DFT results

Calculations on Na2Au2Se3S [Amm2] with DFT-HSE06 yield a conduction-band effective mass of 0.59 m_e. With DFT-PBEsol, we obtain for Lu2C3N6 [R-3c] (+0.8% uniaxial strain along [1-100]) an ε<sub>s</sub> of 8.8. Calculations on ordered Ba<sub>0.5</sub>Sr<sub>0.25</sub>Ca<sub>0.25</sub> [P4mm, #99] with DFT-HSE06 yield a density of states N(E) averaged over approximately E<sub>F</sub> ± 0.2 eV of 0.836 states/eV per atom and a Fermi velocity averaged over the Fermi surface of 2.272 10⁵ m/s. With DFT (LDA), we obtain for LiHSe [Amm2] a calculated band gap of 1.58 eV.